First-principles data

Q: What does r²SCAN+U give for monoclinic magnesium rhodium titanium oxide (MgRh$_{2}$TiO$_{6}$) [Pc, No. 7]?
A: The cell volume per atom is 10 Å^3/atom.